gaseous NI⁺, doublet, cation of: nitrogen monoiodide
functional: ωB97X-D3(BJ)
zero-point energy: 0.044 eV
harmonic wavenumber: 714 cm-1

AuAl2 [Fm-3m], Al on Au's site paired with one Au vacancy
functional: PBEsol
remark: the same calculation in r2SCAN missed its lab check on diffusion in compounds
migration barrier: 1.46 eV
activation energy of diffusion, formation plus migration (stoichiometric crystal at 300 °C): 4.67 eV

titanium nitride [Fm-3m, cubic], Ni diffusion by exchange with a vacancy, on the N sublattice, in a pair with one N vacancy
functional: PBEsol on r2SCAN geometries
remark: not checked against measurements; activation energies built on it missed their lab check
migration barrier (in all three dimensions): 2.72 eV
top of the highest hop in which the guest moves (above the lowest guest-vacancy pair): 1.45 eV

antipolar Pbca Hf0.5Zr0.5O2 co-doped with 6.25% La on the cation sublattice and 3.12% F on the anion sublattice, fully relaxed Hf15Zr15La2O62F2 supercell, one special quasi-random structure
functional: HSE06 on r2SCAN+rVV10 geometries
remark: not checked against measurements
highest filled level relative to the polar Pca21 phase's (aligned at the anions): 0.00 eV
lowest empty level relative to the polar Pca21 phase's (aligned at the anions): -0.17 eV

Σ53 (6-41)[11-2] symmetric tilt grain boundary in bcc Ta
functional: r2SCAN
remark: not checked against measurements
work of cleaving the perfect crystal on the boundary's planes: 5.57 J/m²

Al on Ti's site in a stack of monoclinic HfO2(001) between TiN(111) electrodes, in the electrode's outer plane at interface 1, at a site bonded to 1 Hf + 3 N + 1 O, 6.3×10¹³ per cm²
functional: r2SCAN
remark: one site in one model
length of the Al atom's shortest bond, to N: 1.99 Å
Bader charge of the Al atom: 1.34 e

reactant complex for CH3C(O)OH + cyclo[OSiH2OSiH2] → CH3C(O)OSiH2OSiH2OH in the gas phase, singlet; second reactant: a molecular model of a siloxane ring of two Si; surface modeled: silica
functional: r2SCAN-D4//ωB97X-D3(BJ)
remark: not checked against measurements
enthalpy at 298 K relative to the separated reactants: -60.1 kJ/mol

amorphous mixed oxide of indium, gallium and zinc in the atomic proportions 2:1:1, In atom (bonded to 5 O; 3.27 Å from the defect) at interstitial H (charge +1; as a hydroxyl; nearest metals Zn at 2.5 Å, In at 2.6 Å, In at 2.7 Å, In at 2.9 Å and In at 3.2 Å)
functional: r2SCAN
remark: not checked against measurements; a learned potential made the glass; without the cell's charged background, about 0.2 eV higher per unit of positive charge; with the core hole its sign may differ
initial-state In 1s binding-energy shift (relative to its element's mean in the defect-free film): 0.03 eV
initial-state In 1s binding-energy shift (relative to the same atom without the defect): 0.06 eV

surface-fluorinated rutile-type SnO2(110) with an areal F density of 9.3 nm⁻², reaction Sn* + 4 F* + Hacac(g) → Sn vacancy + SnF3(acac)(g) + HF(g) at a top Sn atom (originally bonded to 5 O and 1 F), periodic surface cell, 1.29 nm² in area
functional: RPBE//r2SCAN+rVV10
remark: r2SCAN+rVV10 missed its lab check on which materials etch; sensitive to the slab's thickness
overall reaction energy per atom removed: 2.53 eV

ScF3(100) at its fivefold site, reaction ScI2* + F* + HI(g) → ScI3* + HF(g) at a top Sc atom (originally bonded to 5 F), 1.62 nm² cell
functional: RPBE//r2SCAN+rVV10
remark: not checked against measurements; a state may be metastable
reaction energy of the ligand's uptake: 1.45 eV

gas-phase reaction BMe2(OEt) → BMe(OEt) + Me
functional: PBE0-D3(BJ)
remark: not checked against measurements
bond dissociation enthalpy at 298 K: 416.2 kJ/mol
reaction entropy at 298 K and 1 bar: 170 J/(mol K)

gaseous Rh(C6H10)(C5H5) (C6H10 has SMILES C=CCCC=C), from the crystal with space group Pc, 2 formula units per primitive cell, hypothetical packing copied from the Co analogue, an ordered model of a disordered crystal
functional: rev-vdW-DF2
dipole moment: 0.50 D
mean Rh-C bond length: 2.199 Å

3C-silicon carbide [F-43m, cubic], substitutional Cl on the C site (ClC)
functional: G0W0 from r2SCAN + r2SCAN relaxation energies
remark: an unsure finite-size correction; not converged with the cell's size; not checked against measurements
transition level above valence band (+3/+2): 1.46 eV

am-InGaZnO4, In atom (bonded to 6 O; to 5 O without the defect; 2.60 Å from the defect) at interstitial H (charge +1; as a hydroxyl; nearest metals Zn at 2.5 Å, Ga at 2.5 Å, In at 2.6 Å, Zn at 2.6 Å and In at 2.9 Å)
functional: HSE06 on r2SCAN geometries
remark: such values missed their lab check, which had only other elements; a learned potential made the glass; includes a lasting rearrangement of the glass
quadrupole coupling C_Q of ¹¹⁵In: 384 MHz

charge-compensated Cd-doped tetragonal ZrO2 (P42/nmc) with Cd on 6.25% of cation sites and vacancies on 3.12% of O sites, fully relaxed Zr30Cd2O62 supercell, one special quasi-random structure
functional: r2SCAN+rVV10
remark: this method missed its lab check
energy relative to the polar Pca21 phase: -11.5 meV per formula unit

α-cristobalite SiO2(101) with 4.9 single silanols per nm², etch step (*O)2HfF2 + HF(g) + H2O(g) → (*O)HfF3 + *OH + H2O(g) (HF breaking the Hf-O back bond, with H2O as the proton's relay; once the site has reacted with 1 HF; Hf in place of the reacting Si atom; the site also has a dative bond to *OH), 1.63 nm² cell
functional: r2SCAN+rVV10
change in the cell's outward dipole (after the step, with any gaseous product gone, from the surface before the step): 0.10 e Å

bare W(110), ordered monolayer of the thiol C2H6S (R-SH → RS* + ½ H2, R = ethyl), 3.54 molecules per nm², 1 per cell
functional: rev-vdW-DF2
remark: this kind of calculation missed its lab check; such changes were mostly too negative
change in work function on coating: -1.90 eV

zinc-blende InP [F-43m], interstitial Ru, in the lowest form on its migration path
functional: HSE06
remark: a rival form or path lies close; the same calculation in r2SCAN missed its lab check
relaxation volume (charge 0): 11.8 Å³

SiF2I⁺ → F⁺ + SiFI in the gas phase
functional: ωB97M-V//ωB97X-D3(BJ)
remark: not checked against measurements
dissociation energy at 0 K: 13.88 eV

diamond cubic silicon, vacancy (VSi), net magnetization 0 μB (q = +2), 1 μB (q = +1)
functional: HSE06
remark: may be wrong, to judge by measurements; such barriers missed their lab check, and real ones can be far lower
Marcus capture barrier (electron capture at charge +2): 1.79 eV
classical capture barrier from the configuration-coordinate curves (hole capture at charge +1): 0.00 eV
Marcus capture barrier (hole capture at charge +1): 0.00 eV

the gas-phase dissociative electron attachment e⁻ + InBrI → InI + Br⁻
functional: B2GP-PLYP-D3(BJ)//ωB97X-D3(BJ)
remark: not checked against measurements
thermochemical threshold energy at 0 K: -1.74 eV

the aqueous cleavage of the Si-Ge bond of Si(GeH3)2(OH)-GeH3 (a cluster model of SiGe) by HF2⁻, 3 further explicit waters, etchant at 1 mol/L, associative path
functional: r2SCAN-D4/SMD//B3LYP-D4
remark: this method missed its lab check; a structure keeps a stray imaginary mode
Gibbs energy of the second intermediate relative to the separated reactants (with the bond broken and a new group on the center, 25 °C): 35.5 kJ/mol

clean w-ZnO(10-10), reaction ZnCl2(THF)* + 2 H* (on O) → Zn vacancy holding 2 H + ZnCl2(THF)(g) at a top Zn atom (originally bonded to 3 O), periodic surface cell, 1.34 nm² in area
functional: rev-vdW-DF2//r2SCAN+rVV10
remark: not checked against measurements; a state may be metastable
desorption energy of the etch product: 2.72 eV

fcc Ir(111) under a thin melt-quenched SiOCH layer, layer of 55 atoms per nm², mean of 2 samples, 102 Å² surface cell
functional: PBEsol + SOC + Boltzmann transport
remark: the same calculation in r2SCAN missed its lab check; a learned potential made the layer
diffuseness 1 - p of electron scattering (share of drift momentum lost, 0 if specular): 0.800
added resistivity times thickness per surface of a thick film: 4.99 μΩ cm nm

Mg replacing In near the interface of an amorphous HfO2 layer on amorphous In2O3, 3.0 Å from interface 1 on the amorphous In2O3 side
functional: HISS
remark: one site in one model; shallow levels aren't counted; includes a wider rearrangement of the stack
stable charge with the Fermi level at the VBM of amorphous In2O3: 1 e
stable charge with the Fermi level at the CBM of amorphous In2O3: -1 e

splitting of cyclo[CH2CH2CHCHCH] into cyclopentadiene and atomic hydrogen on molybdenum (321) (all species adsorbed)
functional: RPBE//rev-vdW-DF2
activation barrier from the adsorbed reactant: 0.47 eV

*SiFI → *SiI + *F on t-WSi2(112) (tetragonal phase, Si-terminated)
functional: rev-vdW-DF2
F-Si distance in the transition state (breaking bond): 1.86 Å
magnitude of the transition state's imaginary frequency (rigid slab): 173 cm-1
net Bader charge on the adsorbate in the transition state: -0.44 e
zero-point correction to the forward barrier: -0.03 eV

single gas-phase pair of neutral Ru and Cd atoms, interaction energy as a fraction of the bare internuclear repulsion, lowest state identified
functional: scalar-relativistic r2SCAN
remark: not checked against measurements
screening function (1.4 Å apart): 0.00191
screening function (1.5 Å apart): 0.00136
screening function (1.6 Å apart): 0.000961
screening function (1.8 Å apart): 0.000431
screening function (2 Å apart): 0.000165
screening function (2.2 Å apart): 4.18e-05

titanium disilicide [Fddd, orthorhombic], Co diffusion by exchange with a vacancy, occupying the Ti lattice site, associated with a missing Ti atom, lattice constants in the order c > b > a
functional: optB86b-vdW on r2SCAN geometries
remark: not checked against measurements; a structure wasn't relaxed in its final electronic state; an upper bound; activation energies built on it missed their lab check
migration barrier (along [011]): 4.07 eV
upper bound on the migration barrier (in all three dimensions): 4.09 eV
top of the highest hop in which the guest moves (above the lowest guest-vacancy pair): 2.43 eV

PF2(ads) on CoSi(100) with Co/Si termination
functional: r2SCAN+rVV10//rev-vdW-DF2
remark: the same calculation in rev-vdW-DF2 missed its lab check; the slab's lower magnetic state isn't used
formation energy (against HF(g), PH3(g) and H2(g)): -2.05 eV

the gas-phase dissociative ionization e⁻ + Ir(OH) → Ir + OH⁺ + 2 e⁻
functional: PBE0-D3(BJ)//ωB97X-D3(BJ)
remark: not checked against measurements
thermochemical threshold energy at 0 K: 16.17 eV

amorphous HfO2 film surface with an areal OH density of 6.7/nm², MoCl5 adsorbed on a full inhibitor layer of ethanol (bound by EtOH + OH* → C2H5O* + H2O; 5.9 per nm²), 1.19 nm² of surface per supercell
functional: transition-state theory on optB88-vdW//r2SCAN+rVV10
remark: not checked against measurements; one patch of a glass that a learned potential made; with estimated vibrations
Arrhenius activation energy of molecular desorption (400 °C): 0.77 eV
log10 of the rate constant of molecular desorption in s⁻¹ (250 °C): 9.1
log10 of the rate constant of molecular desorption in s⁻¹ (400 °C): 10.8
log10 of the rate constant of molecular desorption in s⁻¹ (550 °C): 11.8